First-principles data

compound; space group; theory; mean Bader charge on mercury atoms [e]; mean Bader charge on fluorine atoms [e]
HgF; I4/mmm, no. 139; r2SCAN+rVV10; 0.71; -0.71